DFT results

SnZr5 in P-62m, hexagonal by r²SCAN → mass per unit volume 6.94 g/cm^3, formation energy with respect to competing phases 84 meV atom⁻¹, atomisation energy per atom 5.48 eV/atom, Fermi-level density of states 1.09 per eV per atom
ZnFe3 in Pm-3n, cubic by PBE → mass per unit volume 7.92 g/cm^3, formation energy with respect to competing phases 118 meV atom⁻¹, atomisation energy per atom 3.85 eV/atom, Fermi-level density of states 0.89 per eV per atom
Sn2AgP2 in R-3m, rhombohedral by r²SCAN → mass per unit volume 5.93 g/cm^3, formation energy with respect to competing phases 137 meV atom⁻¹, atomisation energy per atom 3.15 eV/atom, Fermi-level density of states 0.20 per eV per atom
AgAlP2Se6 in P-31c, gap: G0W0, wavelength: 475, thickness: 500 by an independent-particle absorption spectrum (r²SCAN+rVV10, shifted to G0W0's gap) → calculated energy of the absorption threshold above the fundamental gap 0.55 eV, real part of the complex refractive index at 475 nm 3.32, optical birefringence at 475 nm 0.926
AgCoF3 in Pnma by r²SCAN+U → net magnetization 0.00 Bohr magnetons per atom
CsFrTe in P-62m, hexagonal by r²SCAN+rVV10 → volume 52.3 Å^3/atom
UAuBa2O6 in I4/m, tetragonal by r²SCAN → calculated VBM–CBM gap 0.71 eV
La2Cm4O9 in P31m, trigonal by r²SCAN → mass per unit volume 10.09 g/cm^3, formation energy with respect to competing phases 7 meV atom⁻¹, atomisation energy per atom 6.79 eV/atom